When B solute at the (11-21)[1-100] symmetrical tilt grain boundary in hcp Ru (one solute atom per 0.84 nm²) is calculated with r2SCAN meta-GGA (remark: this method missed its lab check), the minimum segregation energy over all sites, relative to an interstitial site in bulk Ru (negative if bound) is -0.35 eV.